Pt2Te in P63/mmc, +1.5% uniaxial strain along [1-100] by r²SCAN => density of electronic states g(E) within roughly 0.2 eV on either side of the Fermi level 0.466 states/eV per atom, ΔE vs. the undeformed cell 1.419 meV atom⁻¹, uniaxial stress (tension positive) 1.510 GPa
Pt$_{3}$Ag$_{2}$Cu in P$\bar{3}$m1, ε = +2% along [11$\bar{2}$0], all other strain components zero by HSE06 => computed energy band gap 0.00 eV